Compound  Space group  Case  Functional  Remark  Result  lab value
tantalum(II) oxide  P4/nmm  -  LDA  -  density of states within about 0.2 eV of the Fermi energy 0.636 states/eV per atom; average Fermi velocity 3.832 10⁵ m/s  -
magnesium metasilicate post-perovskite  Cmcm  -1% [010] uniaxial strain  r2SCAN+D4  -  calculated band gap Eg 6.2 eV  unstrained MgSiO3 (enstatite, Pbca): band gap = 8.8 eV (300 K, normal-incidence specular reflectance)
ordered Cu2ZrSe1.5S1.5  Cm  -4.5% biaxial strain in (001), no Poisson relaxation  PET-MAD-S 1.6 (machine-learned potential)  without LO-TO splitting  highest-frequency Γ mode without LO–TO splitting 368 1/cm  -
Ga4 Mg4 N3 P1  I4mm  -  PET-OMAD-S (machine-learned potential)  -  highest Γ-point phonon frequency of the simulation cell 711.1 1/cm  -
Al3 As2 Sb1  I-4m2  biaxially strained by -1.5% in the (001) plane  r2SCAN  -  lattice parameter along the a axis 4.074 angstrom; unit-cell edge length c 17.76 angstrom; density ρ 3.971 g/cm^3; average nearest-neighbour interatomic distance 2.496 angstrom; shortest bond length from Al to its first coordination sphere 2.471 angstrom; maximum first-shell Al–neighbour separation r_max 2.614 angstrom  -
Ga1 In1 S1 Se2  Cc  -  N12  -  orientationally averaged effective hole mass (harmonic average) 0.517 m0  -
Ba2 Se6 Sn1 Ti1  Fm-3m  -  LDA  -  lowest zone-centre optic mode frequency (negative when imaginary) -90.89 1/cm  -
Co5 Pt1  Cmmm  -  r2SCAN  -  density ρ 11.54 g/cm^3; average nearest-neighbour interatomic distance 2.495 angstrom; lattice parameter along the a axis 3.608 angstrom; lattice parameter b 10.84 angstrom; unit-cell edge length c 3.607 angstrom; avg. NN distance at the Co site (12 neighbors) 2.547 angstrom  -